Calculated properties

With LAK on r²SCAN geometries, we obtain for an O atom (neighbours Ga at 1.88 Å (which has 4 O), Zn at 2.01 Å (3 O), Zn at 2.06 Å (4 O), Zn at 2.10 Å (4 O); 2.31 Å from the defect) at an O vacancy holding one H (charge 0; as H on metal; the missing O was bonded to 2 Ga and 1 Zn; nearest metals Zn at 1.6 Å, Ga at 2.0 Å, Ga at 2.6 Å, Ga at 3.2 Å and Zn at 3.2 Å) in amorphous gallium zinc oxide with an atomic Ga:Zn ratio of 1:2 (remark: a learned potential made the glass; it may ionize in a larger cell; this form is never the stable one in HSE06) a s-like net spin within the atom's PAW radius of 0.008 electrons and a p-projected spin density integrated over the atomic PAW sphere of 0.068 electrons.

Calculations on an O atom (bonded to 1 In and 2 Ga; 3.65 Å from the defect) at an O vacancy holding one H (charge -1; as H on metal; the missing O was bonded to 4 Ga; nearest metals Ga at 1.4 Å, Ga at 1.8 Å, Ga at 2.3 Å, Ga at 2.5 Å and Ga at 3.3 Å) in amorphous indium gallium oxide with an atomic In:Ga ratio of 1:5 with DFT (r2SCAN) (remark: such values missed their lab check; a learned potential made the glass; it may ionize in a larger cell; metals trap two of the electrons, and in HSE06 such forms are almost never as stable as charge +1) yield a C_Q(¹⁷O) of 4.86 MHz and a quadrupole asymmetry parameter η of 0.86.

Calculations on an O atom (bonded to 3 In and 1 Zn; 3.43 Å from the defect) at an O vacancy with one H 4.6 Å away (charge +1; as H on metal; the missing O was bonded to 1 In and 3 Zn; the metals nearest to the vacant site are Zn at 1.9 Å, Zn at 2.3 Å, In at 2.6 Å, Zn at 2.9 Å and Ga at 3.2 Å) in amorphous InGaZnO4 (cooled at 270 K/ps) with DFT (r2SCAN) (remark: such values missed their lab check; a learned potential made the glass; includes a lasting rearrangement of the glass) yield a C_Q(¹⁷O) of 3.06 MHz and a quadrupole asymmetry parameter η of 0.27.

Calculations on Si on Ga's site with added H near the interface of pseudomorphic Al0.25Ga0.75N on GaN(0001) (4.2 Å into the Al0.25Ga0.75N from interface 1, the Ga face, (0001), of GaN against Al0.25Ga0.75N) with DFT (r2SCAN) (remark: one site in one model; one charge is only metastable; the passivant doesn't stay bonded at the defect; its depth differs with its charge; the same calculation in HSE06 missed its lab check) yield a thermodynamic charge transition level ε(+2/+1) referenced to the GaN valence band maximum of 2.85 eV.

With DFT (PBEsol), we obtain for the band of the symmetric Mo-O stretch of O bonded to Mo (one mode per cell) at the reacting site after the step O-H* + MoO2Cl2 → O-MoO2Cl* + HCl on (0001) face of 4H-SiC with each surface silicon capped by a single OH group (cell area 1.0 nm²) (remark: not checked against measurements; an idealized termination; the product may have lower forms; rough, from few k-points) an in-plane infrared intensity I$_{x}$ + I$_{y}$ per cell of 640 km/mol.

With DFT (r2SCAN), we obtain for Ta on the Si site at the (113) twin boundary in C54 TiSi$_{2}$ (on the Si site 2.0 Å from the boundary plane, 1 solute atom per 0.72 nm², a < b < c setting) (remark: not checked against measurements; the solute relaxes over 1 Å off that site) a segregation energy relative to a substitutional site in bulk TiSi$_{2}$ (negative = favorable segregation) of -1.10 eV.

Calculations on an intact Al-O bond near the interface of a-Al$_{2}$O$_{3}$ on SnO(001) (0.4 Å into the amorphous Al2O3 from interface 1, total charge 0, reaction: Al-O + HF → Al-F + H-O) with HISS (remark: one path at one site in one model; the bonds that change differ from those named; an end point may not be fully relaxed; may include a change elsewhere in the stack; not checked against measurements) yield a ΔE$_{FS}$ vs. neutral site + HF(g) of -0.76 eV.

With G0W0@ωB97X-D3(BJ)//ωB97X-D3(BJ), we obtain for gaseous WHF2 (name: difluorohydridotungsten) (remark: not checked against measurements; a ground state's spin is unsure) a binding energy of the occupied level numbered 1 from the HOMO, degenerate sets counted once of 8.5 eV, a binding energy of the occupied level numbered 2 from the HOMO, degenerate sets counted once of 9.4 eV, a binding energy of the occupied level numbered 3 from the HOMO, degenerate sets counted once of 9.7 eV, a binding energy of the occupied level numbered 4 from the HOMO, degenerate sets counted once of 12.4 eV, a binding energy of the occupied level numbered 5 from the HOMO, degenerate sets counted once of 12.7 eV and a binding energy of the occupied level numbered 6 from the HOMO, degenerate sets counted once of 15.1 eV.

With DFT (PBEsol), we obtain for a 3-atom Ru cluster on the bare GaAs(110) surface (lowest-energy configuration found, surface reaction allowed) (remark: the same calculation in r2SCAN+rVV10 missed its lab check; an atom lies within the surface; it reacts with the surface, and a lower structure may well be missing) a binding energy per atom relative to isolated adatoms (positive = bound) of 0.87 eV.

Calculations on the band of the C-H stretch of CH3 bonded to N (the lower in wavenumber of 2 such; one mode per cell) at the reacting site after the step SiMe3(NMe2) → SiMe3* + NMe2* on bare monoclinic ZrO2(-111) (1.3 nm² cell) with rev-vdW-DF2 (remark: the product may have lower forms) yield an average interatomic distance in the bonds that stretch of 1.130 Å.

Calculations on a surface W atom (bonded to 10 W, and to In of the adsorbate; level with the adsorbate-free surface's top heavy atom; one of 3 alike) beside reacted InCl3 (split into In (on W) and 3 × Cl (on W)) on clean W(110) surface (coverage 0.88 × 10¹⁴ cm⁻²) with PBEsol ΔSCF on r²SCAN+rVV10 geometries (remark: its lab check passed, but had no case like this; other products may be lower) yield a W 4f7/2 core-level binding energy (CLBE, Fermi-level reference, aligned to one measured peak) of 31.04 eV and a tungsten 4f7/2 core-electron binding energy shift (ΔCEBE) from the same level in the substrate of -0.35 eV.

Calculations on the $\mathrm{Mg_{Ga}}$–$\mathrm{V_{P}}$ pair in 3C-gallium(III) phosphide (charge -1, spin 1/2, about Cs symmetry, nucleus: P with 4 Ga at 2.36 to 2.41 Å, 2.41 Å from the atom with the most spin) with DD-PBE0 on HSE06 geometries (remark: the isotropic part lacks core polarization) yield an isotropic component of the phosphorus-31 hyperfine tensor of 60.9 MHz and an anisotropic part of the ³¹P hyperfine tensor, (A∥ − a$_{iso}$)/2 of 7.65 MHz.

Calculations on O-substituted AlN (P63mc, N-site dopant fraction 6.25%, dopant concentration 3.0×10²¹ cm⁻³) (neutral dopants in a periodic supercell, undoped r2SCAN lattice parameters, without SOC) with HSE06 on r²SCAN geometries (remark: not checked against measurements; its carriers are neither clearly free nor bound; the conduction band edge is ill-defined) yield a shift of the lowest split CBM level upon doping of -0.914 eV, a fraction of conduction-band-edge spectral weight in the lowest of the split levels of 68 %, an energy of the second-lowest split conduction-band-edge level in the doped crystal relative to the undoped edge of 0.492 eV and a spectral weight carried by the second-lowest level arising from the conduction-band-edge splitting of 28 %.

Calculations on the V_P defect at the pure-edge Lomer dislocation with P core in cubic InP (indium(III) phosphide) [F$\bar{4}$3m, no. 216] (Burgers vector 1/2⟨110⟩, line along ⟨110⟩, glide plane (001), core structure: 5/7 ring, one defect per 16.7 Å of line) with dielectric-dependent r²SCAN hybrid on r²SCAN geometries (remark: the same calculation in r2SCAN missed its lab check in Si; includes the potential of a charged line, which depends on the cell; the crystal between the cell's cores is strongly sheared) yield a binding energy to the dislocation in charge state +1 (positive = attractive) of 1.23 eV.

With DFT (r2SCAN), we obtain for an In atom (bonded to 5 O; 2.90 Å from the defect) at interstitial H (charge +1; as a hydroxyl; nearest metals Zn at 2.3 Å, Zn at 2.3 Å, Zn at 2.6 Å, Zn at 2.6 Å and Zn at 2.7 Å) in amorphous indium zinc oxide with an atomic In:Zn ratio of 1:5 (remark: such values missed their lab check, which had only other elements; a learned potential made the glass) a C_Q(¹¹⁵In) of 192 MHz and a quadrupole asymmetry parameter η of 0.33.

Calculations on hafnium in place of an titanium atom in amorphous TiB$_{2}$ (averaged over sites) with PBEsol on r²SCAN geometries (remark: not checked against measurements; a learned potential made the glass; sites were chosen for an easy hop of the host's atom) yield an E$_{b}$(solute–V_Ti), neighbouring pair, positive for attraction of 0.13 eV, a migration energy for exchange with a neighbouring Ti vacancy of 1.70 eV and a ΔE$_{a}$ vs Ti self-diffusion, vacancy hop (barrier difference − binding) of -0.16 eV.

With harmonic transition-state theory on optB88-vdW//rev-vdW-DF2, we obtain for the reaction Ni(CH2CHCH)(Cp)* → Ni(Cp)* + CH2CHCH* on Ni/Si-terminated NiSi(010) (axes b < a < c) (remark: the same calculation in rev-vdW-DF2 missed its lab check on barriers; an adsorbate's ring lies on the surface, and has nearly left its metal) a log10 of the forward rate constant in s⁻¹ at 200 °C of 7.1, a log10 of the forward rate constant in s⁻¹ at 300 °C of 8.1 and a log10 of the forward rate constant in s⁻¹ at 400 °C of 8.9.

With rev-vdW-DF2, we obtain for solid Ga2(CH2SiMe3)4(OiPr)2 (CH2SiMe3 has SMILES C[Si](C)(C)[CH2-]) (molecular crystal, space group P-1, 2 formula units per primitive cell, hypothetical packing copied from the In analogue) a mass density of 1.209 g/cm^3.

With rev-vdW-DF2, we obtain for an ordered monolayer of the phosphonic acid C11H23O3P (R-PO(OH)2 → RPO3H* + ½ H2, R = undec-10-enyl) on bare Rh(111) surface (4.02 × 10¹⁴ molecules/cm², 1 per cell) a number of tail bonds in the gauche conformation of 0 per cell, an average number of bonds anchoring the adsorbate to the surface of 2 per molecule and a mean bonding distance between oxygen in the molecule and rhodium in the surface of 2.13 Å.

With DFT-LDA, we obtain for anatase TiO$_{2}$:Be,W (1 Be and 1 W at Ti sites, 16-formula-unit cell) (lowest-energy configuration found, relaxed to zero stress, space group P1, parent anatase axes with a ≤ b, single domain at 0 K and constant strain) (remark: the same calculation in r2SCAN+rVV10 missed its lab check; the cell is polar, so this may be a frozen ferroelectric's response) a mean static dielectric constant ε$_{0}$ of 41.4, a static κ along the a axis of 49.0, a static κ along the b axis of 50.5 and a static dielectric constant along c of 24.6.

Calculations on a Zn atom (bonded to 4 O; to 5 O without the defect; 2.14 Å from the defect) at an O vacancy holding one H (charge -1; as H on metal; the missing O was bonded to 1 In and 3 Zn; nearest metals Zn at 1.3 Å, In at 2.0 Å, Zn at 2.1 Å, Zn at 2.3 Å and Zn at 3.1 Å) in amorphous indium zinc oxide with an atomic In:Zn ratio of 1:3 with DFT (r2SCAN) (remark: such values missed their lab check; a learned potential made the glass; it may ionize in a larger cell; metals trap two of the electrons, and in HSE06 such forms are almost never as stable as charge +1; the sign means little, as η is near 1) yield a ⁶⁷Zn quadrupolar coupling constant C_Q of 9.0 MHz and a quadrupole asymmetry parameter η of 1.

With r²SCAN-D4//ωB97X-D3(BJ), we obtain for the gas-phase ligand exchange AlH(CH3)2 + BBr3 → AlH(CH3)Br + BBr2CH3 (remark: not checked against measurements) an activation enthalpy ΔH‡ at 298 K for the singlet pathway from isolated reactants of -0.2 kJ mol⁻¹.

Calculations on the reaction Ir(EtCp)(chd)* + O* → Ir(cyclo[CH2CHCHCHCHCH])(EtCp)* + OH* on Ir(100) (chd: 1,3-cyclohexadiene) with harmonic transition-state theory on rev-vdW-DF2 (remark: this method missed its lab check on barriers; an adsorbed state has a lower form, perhaps behind a barrier; a lower path, on which other bonds change too, may exist) yield a base-10 logarithm of the per-site forward rate constant in s⁻¹ at 200 °C and unit coverages of 0.3, a base-10 logarithm of the per-site forward rate constant in s⁻¹ at 300 °C and unit coverages of 2.4 and a base-10 logarithm of the per-site forward rate constant in s⁻¹ at 400 °C and unit coverages of 3.9.

With TASK, we obtain for near-interfacial interstitial C in a stack of nitrided SiO$_{2}$ on the polar faces of 4H-SiC (0.6 Å into the amorphous SiO2 from interface 2, the C face, (000-1), of 4H-SiC against nitrided SiO2, bonded to 1 C + 3 Si at charge +2, bonded to 1 C + 2 Si at charge -4) (remark: one site in one model; includes a wider rearrangement of the stack; its depth differs with its charge; the same calculation in HSE06 missed its lab check) a thermodynamic charge-state transition energy (+2/0) measured from the valence band top of 4H-SiC of 0.12 eV.

With DFT (r2SCAN), we obtain for the N-N pair (interstitial N) in RuAl [Pm-3m] (CsCl type structure, 108-site supercell) a distance between the two nitrogen atoms in the most energetically favorable arrangement found of 4.24 Å.

Calculations on a shorted capacitor of tetragonal (P4mm) PbZr0.5Ti0.5O3 (001) between Ni-ended NiAl(001) electrodes (17 cation planes thick, ending in (Zr,Ti)O2, ordered alloy, CsCl-type NiAl strained to fit the film, abrupt single-domain model) with r²SCAN+rVV10 (remark: this method missed its lab check; carriers spilled into the film in r2SCAN+rVV10, so barriers and fields reflect a pinned band edge, not the interface; includes any change in the interface's bonding) yield an electron barrier change ΔΦ$_{n}$ upon polarization switching (away from the electrode minus toward it) of 1.41 eV and an effective electrode screening length (λ$_{eff}$) of 0.088 Å.

Calculations on the reaction H2* + I* → HI* + H* on Sc/Si-terminated ScSi(010) (axes c < a < b) with RPBE//rev-vdW-DF2 yield an E$_{TS}$ − E$_{IS}$, with the reactants adsorbed separately as the initial state of 2.02 eV.

With hybrid DFT (HSE06), we obtain for N_O with added F near the a-Al$_{2}$O$_{3}$/a-InGaZnO$_{4}$ interface (distance from interface 1 into the amorphous InGaZnO$_{4}$: 2.5 Å) (remark: one site in one model; this method missed its lab check) an A$_{iso}$(14N) of the atom with the highest spin population, q = -1 of 32.0 MHz.

Calculations on the [Hf(C$_{2}$H$_{5}$O$_{2}$)(OH)(H$_{2}$O)$_{6}$]2+ cation in aqueous media (dodecahedral, singlet, ligand bound by 1 alcohol O, protonated at alcohol O; ligand, in any protonation state: ethylene glycol) with ωB97M-V/SMD//B3LYP-D4 with 12 explicit outer waters yield a net IAO charge on the outer-sphere waters of 0.54 e.

Calculations on adsorbed TaCl$_{5}$ on the silicon-terminated (10$\bar{1}$2) surface of TaSi$_{2}$ already bearing 3.9 N(CH$_{3}$)$_{2}$ per square nanometer (surface cell area 1.53 nm²) with rev-vdW-DF2 yield a d$_{max}$(Ta-Cl) within the adsorbate of 2.36 Å.

Calculations on the (211) facet of cubic FeAl (iron monoaluminide) [Pm$\bar{3}$m, no. 221] (16.2 Å slab, relaxed in the 1×1 cell, a cut that shares one atomic plane's atoms between the two sides, with Al outermost on one side and Fe on the other, on the side cut with Fe outermost, for the outermost Fe atom) with DFT (r2SCAN) (remark: a lower, probably false magnetic state was set aside) yield a z − z$_{bulk}$ (z along the outward surface normal) of -0.46 Å, a lateral atomic relaxation from the bulk-truncated position of 2.35 Å, a Bader charge of -0.46 e and a d$_{min}$(Fe-Fe) of 2.055 Å.

Calculations on a freestanding GeO$_{2}$ thin film with (001) surfaces and 6 cation layers derived from the orthorhombic α-PbO$_{2}$-type structure (Pbcn) (Miller indices referred to a 4.3 × 5.3 × 4.8 Å cell, 2×1 surface cell, 5 H$_{2}$O adsorbed per 46 Å² cell on each surface) with r²SCAN+rVV10 (remark: not checked against measurements) yield a total energy referenced to the bulk P42/mnm rutile phase and isolated H$_{2}$O molecules (T = 0 K) of -67.8 meV per cation and a parent-crystal energy referenced to the bulk P42/mnm rutile phase of 99.7 meV per cation.